r2SCAN meta-GGA gives tetragonal Fe2PtPd (P4/mmm, no. 123) a net magnetization of 1.74 μB/atom.

MACE-MPA-0 (machine-learned potential) gives rhombohedral HfSi2N4 (R3m, no. 160) (biaxially strained by -1% in the (11-20) plane) a mean atomic volume of 10.3 Å³/atom.

DFT-LDA predicts that h-boron nitride (external pressure of 1 GPa) has a calculated band-gap energy of 3.27 eV. Experimentally, BN (h-BN, P63/mmc) at ambient pressure has a band gap of 6.1 eV.

DFT (PBE) gives NdFe2Al10 (Cmcm) a mean atomic volume of 15.9 Å³/atom.

AM05 gives orthorhombic Hf2ZrNbO8 (Pmm2, no. 25) (remark: doubtful) a density of electronic states g(E) within roughly 0.4 eV on either side of the Fermi level of 0.256 states/eV per atom.

DFT (PBEsol) predicts that B1 hafnium carbide has a mean atomic volume of 12.3 Å³/atom.

DFT (PBE) gives hexagonal TiAl3C3 (P6_3/mmc, no. 194) (biaxially strained by -1% in the (0001) plane) (remark: doubtful: the average over energy may be far from the value at the Fermi level itself, and can even change the other way) a density of electronic states g(E) within roughly 0.4 eV on either side of the Fermi level of 0.214 states/eV per atom.

DFT (PBE) predicts that orthorhombic RuMoSi4 (Cmme, no. 67) has a D_calc of 6.347 g/cc, an average nearest-neighbour interatomic distance of 2.515 angstrom, a lattice parameter a of 4.531 angstrom, a cell length b of 7.770 angstrom, a unit-cell parameter c of 9.194 angstrom and an average distance from the Ru site to its 10 nearest neighbors of 2.620 angstrom.